DFT results

Crystal  Symmetry  Case  Theory  Result
ordered Sn0.8Ge0.2S0.8Se1.2  #156  +3.6% [0001] uniaxial strain, lateral dimensions fixed  HSE06+D3  mean distance to the nearest neighbour 2.603 Å; shortest distance from Se to its first shell of neighbours 2.572 Å; longest distance from Se to its first shell of neighbours 2.672 Å
Sn4CdSe2Te3  R3m  on the lattice of Pb4CdSe2Te3  HSE06 hybrid DFT  mean distance to the nearest neighbour 2.970 Å; mean distance from the Sn site to its 6 nearest neighbours 3.176 Å
hexagonal GST-147  -  applied [0001]–[1-100] shear of +4.5%  r2SCAN+rVV10  mean distance to the nearest neighbour 2.989 Å; shortest distance from Te to its first shell of neighbours 2.954 Å; longest distance from Te to its first shell of neighbours 3.181 Å
Pb2AlBiO6  Fm-3m  on the lattice of Ba2AlBiO6  HSE06 hybrid DFT  mean distance to the nearest neighbour 2.151 Å; mean distance from the Pb site to its 12 nearest neighbours 2.865 Å
Ta2CoIrGe2  Pmc21  +2.4% biaxial strain in the (100) plane, other dimensions held  r2SCAN meta-GGA  mean distance to the nearest neighbour 2.509 Å; shortest distance from Ta to its first shell of neighbours 2.682 Å; longest distance from Ta to its first shell of neighbours 3.462 Å
B3 beryllium telluride  -  applied [110]–[001] shear of +6.75%  HSE06 hybrid DFT  mean distance to the nearest neighbour 2.399 Å; shortest distance from Te to its first shell of neighbours 2.399 Å; longest distance from Te to its first shell of neighbours 2.483 Å
C6Br4O6Ru2  #12  applied [100]–[010] shear of +3.6%  HSE06+D3  mean distance to the nearest neighbour 1.536 Å; shortest distance from O to its first shell of neighbours 1.136 Å; longest distance from O to its first shell of neighbours 1.138 Å
TaMo  #227  lattice parameters set to WMo values  r2SCAN meta-GGA  mean distance to the nearest neighbour 2.736 Å; mean distance from the Ta site to its 8 nearest neighbours 2.736 Å